DFT results

- zinc- and hafnium-codoped wurtzite AlN, with 8.33% and 8.33% of cation sites occupied, respectively, (0001) film, in-plane biaxial strain -2%, a single quasi-random Al40Zn4Hf4N48 configuration: DFT (LDA) (remark: not checked against measurements) static dielectric constant perpendicular to c at fixed strain 8.67, static dielectric constant parallel to c at constant strain, ε_∥^S 11.20
- silicon-doped wurtzite AlN (12.5% of the cation sites) with 4.17% compensating cation vacancies, zero external stress, random alloy modelled by one Al40Si6N48 SQS: DFT (r2SCAN) static dielectric constant perpendicular to c at fixed strain 7.96, static dielectric constant parallel to c at constant strain, ε_∥^S 9.48